Calculated properties

At the DFT (r2SCAN) level, Pb6STe5 (space group C2/m) ((010) plane strained biaxially by -1%) shows a computed band gap of 0.92 eV. At the vdW-DF3-opt2 level, C2N2 (space group Pbca) shows an electron effective mass of 2.37 electron masses. At the PET-OMat-S (machine-learned potential) level, Hf3Zr3CoSb2 (space group P-62m) (remark: without LO-TO splitting) shows a highest zone-center phonon of 200 cm⁻¹. According to HSE06+BSE, Na6PO5Br (space group F-43m) has a binding energy of the lowest direct exciton of 0.987 eV, an energy of the lowest bright exciton of 3.005 eV and a refractive index at 589 nm with excitons of 1.729. At the r2SCAN+rVV10 level, TiZr2C2 (space group Immm) (at the lattice parameters of HfZr2C2) shows a density of states within about 0.2 eV of the Fermi level of 0.527 states/eV per atom. At the AM05 level, PtPdSi2 (space group Fm-3m) (remark: doubtful: it includes the strain energy of another functional's geometry) shows a formation energy of -0.39 eV per atom. At the DFT (PBEsol) level, Yb2NiPdSb2 (space group P-4m2) (on the lattice of Yb2PdPtSb2) (remark: doubtful: the cells may be in different spin or electronic states, so their differences needn't come from the stated change) shows a bulk modulus of 65 GPa. According to DFT-LDA, Y3Fe2Au (space group P4/mmm) (remark: doubtful: it includes the strain energy of another functional's geometry) has a formation energy of -0.15 eV per atom. At the r2SCAN+D3(BJ) level, CdAl2GeO6 (space group P-3m1) shows a density of 5.033 g/cm³, a mean distance to the nearest neighbour of 1.853 Å, a lattice constant a of 3.011 Å, a lattice constant c of 14.08 Å and a mean distance from the Cd site to its 6 nearest neighbours of 2.248 Å. According to hybrid DFT (HSE06), La2FeNiO6 (space group R-3) (remark: doubtful: the run may have ended in a false, metastable or unconverged electronic or spin state) has a largest spin moment on one atom of 2.239 μB. According to DFT (PBEsol), Sr2Ag4Si3 (space group I-4m2) has a formation energy of -0.29 eV per atom. At the DFT (r2SCAN) level, Ti2Mn2Rh2AlGe (space group P-4m2) shows a formation energy of -0.58 eV per atom.